DFT results

With DFT-r2SCAN, we obtain for N3Na2U [C2/m] a calculated smallest direct gap including spin–orbit coupling (SOC) of 0.25 eV.

Calculations on Sr6RhPd [Amm2] with r²SCAN+rVV10 yield a single-crystal elastic constant C11 of 30.7 GPa, a single-crystal elastic constant C12 of 17.1 GPa, a single-crystal elastic constant C13 of 10.2 GPa, a single-crystal elastic constant C22 of 48.1 GPa, a single-crystal elastic constant C23 of 15.6 GPa and a single-crystal elastic constant C33 of 29.5 GPa.

With r²SCAN+rVV10, we obtain for Tl3Pu2VSe6 [C2/m] a number of electrons in occupied 6s states per Tl atom of 1.9, a band center ε_6s − EF of occupied Tl states of -5.06 eV, a number of electrons in occupied 6p states per Tl atom of 0.9, a number of electrons in occupied 6d states per Pu atom of 2.2, a number of electrons in occupied 5f states per Pu atom of 5.3 and a band center ε_5f − EF of occupied Pu states of -1.16 eV.

With DFT-HSE06, we obtain for Fe3MnO16P4 [Pc] a largest absolute integrated magnetization in any Fe atomic sphere of 4.01 μB and a largest absolute integrated magnetization in any Mn atomic sphere of 3.29 μB.

With DFT-r2SCAN, we obtain for CaHgSn [P63/mmc] a principal component of the electric field gradient at the calcium site of 0.46 ×10²¹ V/m², an EFG asymmetry (Ca) of 0.00, an absolute value of eQV_zz/h at the calcium nucleus of 0.450 MHz, a max. NQR freq. (Ca) of 0.096 MHz, a principal component of the electric field gradient at the tin site of -14.8 ×10²¹ V/m² and an EFG asymmetry (Sn) of 0.00.

With DFT-r2SCAN, we obtain for Be7Rh5 [Immm] a mean atomic volume of 10.2 Å3/atom.

Calculations on AgLa2O6Pd [P-1] with DFT-r2SCAN yield an electron band mass of 3.70 m₀.

With DFT-r2SCAN, we obtain for Sn-119 Mossbauer data on LaRh2SbSn [P4/nmm] a chemical isomer shift of tin relative to SnO2 or CaSnO3 of 1.62 mm/s, a Sn Mössbauer ΔEQ of 0.84 mm/s, a principal component of the electric field gradient at the tin site of -10.1 ×10²¹ V/m² and an EFG asymmetry (Sn) of 0.00.

With DFT-r2SCAN, we obtain for Ta2C [P-31m] an imaginary part of the dielectric constant due to interband transitions at 0.5 eV of 54, an imaginary part of the dielectric constant due to interband transitions at 0.75 eV of 35, an imaginary part of the dielectric constant due to interband transitions at 1 eV of 26, an imaginary part of the dielectric constant due to interband transitions at 1.25 eV of 23, an imaginary part of the dielectric constant due to interband transitions at 1.5 eV of 22 and an imaginary part of the dielectric constant due to interband transitions at 2 eV of 19.

Calculations on Pd9YZr2 [P4/mmm] with DFT-r2SCAN yield an imaginary part of the dielectric constant due to interband transitions at 3 eV of 18 and an imaginary part of the dielectric constant due to interband transitions at 5 eV of 9.2.

With DFT-r2SCAN, we obtain for PrRhIn [P-62m] a N_5d(EF) of Pr in states/(eV·Pr atom) of 0.75, a N_4d(EF) of Rh in states/(eV·Rh atom) of 0.54, a N_5s(EF) of In in states/(eV·In atom) of 0.043 and a N_5p(EF) of In in states/(eV·In atom) of 0.70.

With DFT-r2SCAN, we obtain for CdF6InRb [Imma] a conduction-band density-of-states effective mass of 0.55 m₀, an effective conduction band density of states (300 K) of 1e+19 cm^-3, a CB1–CB2 separation of 3.38 eV, a hole effective mass mh* of 2.1 m₀, a density of states effective mass of holes of 2.5 m₀ and an effective density of states in the valence band at room temperature of 9.9e+19 cm^-3.

With DFT-r2SCAN, we obtain for Ag2CuIn4 [C2/m] an imaginary part of the dielectric constant due to interband transitions at 3 eV of 6.2 and an imaginary part of the dielectric constant due to interband transitions at 5 eV of 2.7.

Calculations on FeMn3 [Pmmm] with DFT-r2SCAN yield a real dielectric function ε1(633 nm) of 1.7 and an imaginary part of the relative permittivity at 633 nm of 23.

Calculations on Co3Ga2Mn [P-3m1] with DFT-r2SCAN yield a nearest-neighbour Co–Ga distance of 2.40 Å and a nearest-neighbour Mn–Co distance of 2.45 Å.

Calculations on BaCo2Fe6O24Sr7 [Amm2] with r²SCAN+U yield a DOS(EF) of 0.14 per eV per atom.

With DFT-r2SCAN, we obtain for Li2NbS4V [P-6m2] a conduction-band density-of-states effective mass of 3.3 m₀, an effective conduction band density of states (300 K) of 1.5e+20 cm^-3, an energy separation to the next conduction band of the same spin of 0.44 eV, a hole effective mass mh* of 1.3 m₀, a density of states effective mass of holes of 1.2 m₀ and an effective density of states in the valence band at room temperature of 3.5e+19 cm^-3.

Calculations on Ag7F31Hf6 [R-3] with r²SCAN + spin-orbit coupling yield a valence-band spin-splitting energy of 0.00 meV, a spin-splitting parameter α of the valence band of 0.00 eV Å, a magnitude of the conduction-band spin splitting of 0.00 meV and a linear spin-splitting coefficient of the conduction band of 0.00 eV Å.

With DFT-r2SCAN, we obtain for Au2PdPt [R3m] a real dielectric function ε1(633 nm) of -10 and an imaginary part of the relative permittivity at 633 nm of 21.

Calculations on GaCr3HfSe8 [R3m] with r²SCAN shifted to the HSE06 gap yield a calculated excess of the optical onset over the energy gap of 0.07 eV, a direct absorption onset at α = 10 μm⁻¹ of 1.78 eV, an absorption coefficient at 589 nm from direct transitions of 17 per μm and an ideal PCE at 0.5 μm absorber thickness (direct transitions only) of 27.5 %.

Calculations on CsO4TaTl2 [Imm2] with DFT-r2SCAN yield a me*[010] of 0.38 m₀, an electron effective mass me* along the a direction of 0.71 m₀ and a c-axis electron effective mass of 1.0 m₀.

Calculations on Ag4Al3Ca2 [Cmce] with DFT-r2SCAN yield an imaginary part of the dielectric constant due to interband transitions at 3 eV of 5.1 and an imaginary part of the dielectric constant due to interband transitions at 5 eV of 4.5.

Calculations on CCo2Ge2LaY [Cm] with DFT-HSE06 yield a calculated band gap of 0.00 eV.

With r²SCAN+rVV10, we obtain for As4PdSr3 [Immm] a real dielectric function ε1(633 nm) of 8.2 and an imaginary part of the relative permittivity at 633 nm of 6.7.

Calculations on Ca2O6RhTa [P2_1/c] with DFT-r2SCAN yield an average partial charge on calcium by Bader partitioning of 1.61 e, an average partial charge on rhodium by Bader partitioning of 1.42 e, an average partial charge on tantalum by Bader partitioning of 2.95 e and an average partial charge on oxygen by Bader partitioning of -1.26 e.

With DFT-r2SCAN, we obtain for F8SrY2 [C2] a mean atomic volume of 12.9 Å3/atom.

With r²SCAN+rVV10, we obtain for F6Hg3S2Te [P-3m1] a conduction-band density-of-states effective mass of 4.0 m₀, an effective conduction band density of states (300 K) of 2e+20 cm^-3, a CB1–CB2 separation of 1.47 eV, a hole effective mass mh* of 1.7 m₀, a density of states effective mass of holes of 2.6 m₀ and an effective density of states in the valence band at room temperature of 1.1e+20 cm^-3.

With DFT-r2SCAN, we obtain for AgCrHfS4 [Cm] a number of electrons in occupied 4d states per Ag atom of 9.8, a barycentre of the filled part of the Ag 4d band referenced to the valence band edge Ev of -3.32 eV, a number of electrons in occupied 3d states per Cr atom of 4.7, a barycentre of the filled part of the Cr 3d band referenced to the valence band edge Ev of -2.30 eV, a number of electrons in occupied 5d states per Hf atom of 2.6 and a number of electrons in occupied 3p states per S atom of 4.7.

Calculations on BiGeO4Rb [P2_1/m] with r²SCAN shifted to the HSE06 gap yield a long-wavelength refractive index of 1.83, an electronic contribution to the dielectric constant of 3.33, a refractive index at a wavelength of 589 nm of 1.87, a Δn (long-wavelength limit) of 0.056, a double refraction for 589 nm light of 0.065 and an Abbe number Vd of 27.

With DFT-r2SCAN, we obtain for NiPt4Sc5 [P4/mmm] an average partial charge on scandium by Bader partitioning of 1.64 e, an average partial charge on nickel by Bader partitioning of -1.41 e and an average partial charge on platinum by Bader partitioning of -1.70 e.

With DFT-r2SCAN, we obtain for Zr3CBi [Cmmm] a number of electrons in occupied 4d states per Zr atom of 3.0, a band center ε_4d − EF of occupied Zr states of -2.25 eV, a number of electrons in occupied 2p states per C atom of 3.3, a band center ε_2p − EF of occupied C states of -3.39 eV, a number of electrons in occupied 6s states per Bi atom of 1.6 and a band center ε_6s − EF of occupied Bi states of -11.72 eV.

Calculations on Cu2AlF6 [Pnnm] with DFT-r2SCAN yield an effective density of states in the valence band at room temperature of 2.1e+21 cm^-3, a ΔE to next VB (same spin) of 0.00 eV and a depth of the opposite-spin valence-band top below the VBM of 1.10 eV.